DFT results

At the PBE0-D3(BJ)/SMD//B3LYP-D4 with no outer waters level, the ligand exchange [SnCl(H2O)5]³⁺ + Cl⁻ → [SnCl2(H2O)4]²⁺ + H2O in water (remark: the same calculation in ωB97M-V/SMD missed its lab check; the method's mean absolute error on like measurements is 8.8 log units) shows a log10 of the binding constant at 25 °C of 19.6. At the ωB97M-V/C-PCM//B3LYP-D4 with no outer waters level, [Ru(H2O)6]³⁺(aq) + CO3²⁻(aq) ⇌ [Ru(HCO3)(OH)(H2O)4]⁺(aq) + H2O (ligand, in any protonation state: carbonate) (remark: the same calculation in ωB97M-V/SMD missed its lab check) shows a log10 of the binding constant at 25 °C of 56.5. According to ωB97M-V/C-PCM//B3LYP-D4 with no outer waters, the aqueous equilibrium [La(H2O)9]³⁺ + C2H3O2⁻ ⇌ [La(C2H3O2)(H2O)8]²⁺ + H2O (ligand, in any protonation state: acetate) (remark: the same calculation in ωB97M-V/SMD missed its lab check) has a log10 of the binding constant at 25 °C of 12.2. At the PBE0-D3(BJ)/SMD//B3LYP-D4 with 12 explicit outer waters level, the complex formation equilibrium C3H4N2 + [Zn(H2O)6]²⁺ ⇌ [Zn(C3H4N2)(H2O)5]²⁺ + H2O in aqueous medium (ligand, in any protonation state: imidazole) (remark: the same calculation in ωB97M-V/SMD missed its lab check; the method's mean absolute error on like measurements is 2.2 log units) shows a log10 of the binding constant at 25 °C of 3.7. According to r2SCAN-D4/SMD//B3LYP-D4 with 12 explicit outer waters, the aqueous equilibrium [RuF3(H2O)3] + F⁻ ⇌ [RuF4(H2O)2]⁻ + H2O (remark: the same calculation in ωB97M-V/SMD missed its lab check; the method's mean absolute error on like measurements is 1.9 log units) has a log10 of the binding constant at 25 °C of -1.7. At the r2SCAN-D4/SMD//B3LYP-D4 with no outer waters level, the aqueous equilibrium [Ru(H2O)6]³⁺ + CH2N5⁻ ⇌ [Ru(CH3N5)(OH)(H2O)4]²⁺ + H2O (ligand, in any protonation state: 5-aminotetrazolate) (remark: the same calculation in ωB97M-V/SMD missed its lab check; the method's mean absolute error on like measurements is 8.8 log units) shows a log10 of the binding constant at 25 °C of 25.7. At the ωB97M-V/SMD//B3LYP-D4 with 12 explicit outer waters level, the aqueous equilibrium [Au(S2O3)(H2O)]⁻ + S2O3²⁻ ⇌ [Au(S2O3)2]³⁻ + H2O (ligand, in any protonation state: thiosulfate) (remark: this method missed its lab check; the method's mean absolute error on like measurements is 1.8 log units) shows a log10 of the binding constant at 25 °C of 10.6 and a standard Gibbs energy of reaction at 25 °C of -60.7 kJ/mol. According to r2SCAN-D4/SMD//B3LYP-D4 with no outer waters, the aqueous equilibrium [Ga(H2O)6]³⁺ + C6H5O7³⁻ ⇌ [Ga(C6H5O7)(H2O)3] + 3 H2O (ligand, in any protonation state: citrate) (remark: the same calculation in ωB97M-V/SMD missed its lab check; the method's mean absolute error on like measurements is 8.8 log units) has a log10 of the binding constant at 25 °C of 36.6. At the r2SCAN-D4/SMD//B3LYP-D4 with no outer waters level, the aqueous equilibrium [Ce(H2O)9]⁴⁺ + C2H3O2⁻ ⇌ [Ce(C2H4O2)(OH)(H2O)7]³⁺ + H2O (ligand, in any protonation state: acetate) (remark: the same calculation in ωB97M-V/SMD missed its lab check; the method's mean absolute error on like measurements is 8.8 log units) shows a log10 of the binding constant at 25 °C of 15.4. At the PBE0-D3(BJ)/SMD//B3LYP-D4 with 12 explicit outer waters level, the binding of Br⁻ to [Co(H2O)6]²⁺ in aqueous solution to form [CoBr(H2O)5]⁺ and H2O (remark: the same calculation in ωB97M-V/SMD missed its lab check; the method's mean absolute error on like measurements is 2.2 log units) shows a log10 of the binding constant at 25 °C of 1.3. According to r2SCAN-D4/SMD//B3LYP-D4 with 12 explicit outer waters, the aqueous equilibrium [Ni(SO4)(H2O)5] + SO4²⁻ ⇌ [Ni(SO4)2(H2O)4]²⁻ + H2O (ligand, in any protonation state: sulfate) (remark: the same calculation in ωB97M-V/SMD missed its lab check; the method's mean absolute error on like measurements is 1.9 log units; a structure keeps a stray imaginary mode) has a log10 of the binding constant at 25 °C of 1.7. At the PBE0-D3(BJ)/SMD//B3LYP-D4 with 12 explicit outer waters level, the aqueous equilibrium [Sr(H2O)9]²⁺ + C2H4O7P2⁴⁻ ⇌ [Sr(C2H4O7P2)(H2O)5]²⁻ + 4 H2O (ligand, in any protonation state: 1-hydroxyethane-1,1-diphosphonate) (remark: the same calculation in ωB97M-V/SMD missed its lab check; the method's mean absolute error on like measurements is 2.2 log units) shows a log10 of the binding constant at 25 °C of 12.5. According to LC-ωPBE-D3(BJ)/SMD//B3LYP-D4 with no outer waters, the aqueous equilibrium [Bi(H2O)8]³⁺ + C2H4O7P2⁴⁻ ⇌ [Bi(C2H5O7P2)(OH)(H2O)4]⁻ + 3 H2O (ligand, in any protonation state: 1-hydroxyethane-1,1-diphosphonate) (remark: the same calculation in ωB97M-V/SMD missed its lab check; the method's mean absolute error on like measurements is 8.8 log units) has a log10 of the binding constant at 25 °C of 46.9. At the ωB97M-V/SMD//B3LYP-D4 with 12 explicit outer waters level, the ligand exchange [Au(H2O)4]³⁺ + Cl⁻ → [AuCl(H2O)3]²⁺ + H2O in water (remark: this method missed its lab check; the method's mean absolute error on like measurements is 1.8 log units) shows a log10 of the binding constant at 25 °C of 8.4 and a standard Gibbs energy of reaction at 25 °C of -47.8 kJ/mol. According to LC-ωPBE-D3(BJ)/SMD//B3LYP-D4 with no outer waters, the aqueous-phase ligand exchange [Zn(H2PO4)(H2O)5]⁺ + H2PO4⁻ → [Zn(H2PO4)2(H2O)3] + 2 H2O (ligand, in any protonation state: phosphate) (remark: the same calculation in ωB97M-V/SMD missed its lab check; the method's mean absolute error on like measurements is 8.8 log units) has a log10 of the binding constant at 25 °C of 7.1. According to r2SCAN-D4/SMD//B3LYP-D4 with 12 explicit outer waters, the reaction [Ru(NH3)2(H2O)4]³⁺ + NH3 ⇌ [Ru(NH3)3(H2O)3]³⁺ + H2O in aqueous solution (remark: the same calculation in ωB97M-V/SMD missed its lab check; the method's mean absolute error on like measurements is 1.9 log units) has a log10 of the binding constant at 25 °C of 4.2. At the ωB97M-V/C-PCM//B3LYP-D4 with no outer waters level, the displacement of 4 H2O from aqueous [Ru(H2O)6]³⁺ by one C6H12NO4⁻ anion to form [Ru(C6H12NO4)(H2O)2]²⁺ (ligand, in any protonation state: bicinate) (remark: the same calculation in ωB97M-V/SMD missed its lab check) shows a log10 of the binding constant at 25 °C of 39.5. According to ωB97M-V/SMD//B3LYP-D4 with no outer waters, the aqueous equilibrium [Co(H2O)6]²⁺ + C6H5O⁻ ⇌ [Co(C6H5O)(H2O)5]⁺ + H2O (ligand, in any protonation state: phenolate) (remark: this method missed its lab check; the method's mean absolute error on like measurements is 8.1 log units) has a log10 of the binding constant at 25 °C of 8.9 and a standard Gibbs energy of reaction at 25 °C of -50.9 kJ/mol. According to r2SCAN-D4/SMD//B3LYP-D4 with 12 explicit outer waters, the aqueous equilibrium [Y(H2O)8]³⁺ + C2H4NO2⁻ ⇌ [Y(C2H4NO2)(H2O)6]²⁺ + 2 H2O (ligand, in any protonation state: glycinate) (remark: the same calculation in ωB97M-V/SMD missed its lab check; the method's mean absolute error on like measurements is 1.9 log units) has a log10 of the binding constant at 25 °C of 4.7. At the ωB97M-V/SMD//B3LYP-D4 with 12 explicit outer waters level, the aqueous equilibrium [Ni(H2O)6]²⁺ + C2F3O2⁻ ⇌ [Ni(C2F3O2)(H2O)5]⁺ + H2O (ligand, in any protonation state: trifluoroacetate) (remark: this method missed its lab check; the method's mean absolute error on like measurements is 1.8 log units) shows a log10 of the binding constant at 25 °C of 2.6 and a standard Gibbs energy of reaction at 25 °C of -15.1 kJ/mol. At the r2SCAN-D4/SMD//B3LYP-D4 with no outer waters level, the complexation reaction [Au(H2O)4]³⁺ + C2O4²⁻ = [Au(C2O4)(H2O)2]⁺ + 2 H2O in water (ligand, in any protonation state: oxalate) (remark: the same calculation in ωB97M-V/SMD missed its lab check; the method's mean absolute error on like measurements is 8.8 log units) shows a log10 of the binding constant at 25 °C of 44.0. According to PBE0-D3(BJ)/SMD//B3LYP-D4 with no outer waters, the formation of the neutral complex [Cu(CO3)(H2O)4] from [Cu(H2O)6]²⁺ and CO3²⁻ with release of 2 H2O in aqueous solution (ligand, in any protonation state: carbonate) (remark: the same calculation in ωB97M-V/SMD missed its lab check; the method's mean absolute error on like measurements is 8.8 log units) has a log10 of the binding constant at 25 °C of 23.4. According to r2SCAN-D4/SMD//B3LYP-D4 with no outer waters, the displacement of 2 H2O from aqueous [Ru(H2O)6]³⁺ by one C5H7O2⁻ anion to form [Ru(C5H7O2)(H2O)4]²⁺ (ligand, in any protonation state: acetylacetonate) (remark: the same calculation in ωB97M-V/SMD missed its lab check; the method's mean absolute error on like measurements is 8.8 log units) has a log10 of the binding constant at 25 °C of 32.0. According to r2SCAN-D4/SMD//B3LYP-D4 with no outer waters, the ligand exchange [Fe(H2O)6]³⁺ + Cl⁻ → [FeCl(H2O)5]²⁺ + H2O in water (remark: the same calculation in ωB97M-V/SMD missed its lab check; the method's mean absolute error on like measurements is 8.8 log units) has a log10 of the binding constant at 25 °C of 16.9.